Calculated properties

At the r2SCAN level, hexagonal Zr9W4Ni in P63/mmc, hexagonal shows a field gradient Vzz (Ni) of 6.91 ×10²¹ V/m², a field gradient's asymmetry (Ni) of 0.00, a quadrupole coupling size (Ni) of 27.1 MHz and a highest NQR line (Ni) of 13.5 MHz.
According to r2SCAN, rhombohedral CoGa4 in R-3m, rhombohedral has a field gradient Vzz (Co) of 0.39 ×10²¹ V/m², a field gradient's asymmetry (Co) of 0.00, a quadrupole coupling size (Co) of 3.95 MHz and a highest NQR line (Co) of 0.847 MHz.
According to r2SCAN, TaMoFe4 in F-43m has a field gradient Vzz (Ta) of 0.00 ×10²¹ V/m², a field gradient Vzz (Mo) of 0.00 ×10²¹ V/m², a field gradient Vzz (Fe) of -3.66 ×10²¹ V/m² and a field gradient's asymmetry (Fe) of 0.00.
At the r2SCAN level, tetragonal Ca2Pt3Al4Ge in P-4m2, tetragonal shows a field gradient Vzz (Ca) of 1.58 ×10²¹ V/m², a field gradient's asymmetry (Ca) of 0.54, a quadrupole coupling size (Ca) of 1.56 MHz, a highest NQR line (Ca) of 0.324 MHz, a field gradient Vzz (Ge) of -12.6 ×10²¹ V/m² and a field gradient's asymmetry (Ge) of 0.00.